Calculated properties

clean C54-TiSi2(001), C atom (bonded to 4 C) of intact adsorbed dicobalt hexacarbonyl tert-butylacetylene, at a coverage of 0.64/nm² by r2SCAN on r2SCAN+rVV10 geometries (remark: the thin slab distorts; the surface is metastable, as it has a lower form; partly dissociated, with a bond stretched by over 18%) → Q_Bader of C (ground state) 0.12 e
(101) surface of α-cristobalite SiO2 with a single-silanol density of 4.9 nm⁻², C atom (in C8H24GeO2SbSi2; bonded to 3 H and Si; one of 6 alike) of the adsorbed product of the step O-Ge(OMe)3* + Sb(SiMe3)3 → O-Ge(OMe)2(Sb(SiMe3)2)* + SiMe3(OMe) (earlier: Ge(OMe)4 binds at O-H and loses OMe as MeOH), at a coverage of 0.61/nm² by r2SCAN on r2SCAN+rVV10 geometries (remark: the product may have lower forms; less sure, as electrons probably drifted into a level that the hole pulls down) → q_Bader(C) with the core hole (hole charge included) -1.44 e, Bader electrons gained by the adsorbate upon core-hole creation (overestimates the charge transfer) 0.06
clean a-Al2O3 slab, C atom (bonded to 3 H and N; one of 2 alike) of intact adsorbed HNMe2, at a coverage of 0.90/nm² by r2SCAN on r2SCAN+rVV10 geometries (remark: one small patch, and a learned potential made the glass) → Q_Bader of C (ground state) 0.28 e, q_Bader(C) with the core hole (hole charge included) -0.78 e, Bader electrons gained by the adsorbate upon core-hole creation (overestimates the charge transfer) 0.10, range of initial-state C 1s core-level shifts among like atoms (max − min) 0.07 eV